DFT results

Compound; Space group; System; Method; Remark; Result
ordered SnS₁.₅Se₀.₅; Cm, no. 8; -; HSE06@PBE; -; computed band-gap energy 1.69 eV
β-BaZn2As2; I4/mmm; (101) surface, 11.7 Å film; DFT-PBE; -; surface energy σ 0.64 J m⁻²
TaNb3As2P2; Pmm2; -; DFT (LDA); doubtful: it includes the strain energy of another functional's geometry; E_f -0.89 eV atom⁻¹
S1 Sb2 Te2; P3m1, no. 156; point defect Va_Sb× (site 5 of 6), 45-atom cell; PBE+D3(BJ); -; "mean outward NN displacement Δr around the defect 0.135 angstrom; greatest distance moved by any host atom 0.298 angstrom"